Simulation summary

## InGaZnO₄ in the amorphous phase, Zn atom (bonded to 4 O at 1.89 to 2.06 Å) (the higher in coupling of 2 such), quenched structure 4, no defects
HSE06 on r2SCAN geometries results
remark: such values missed their lab check; a learned potential made the glass
⁶⁷Zn NMR quadrupolar coupling parameter C_Q: -18.5 MHz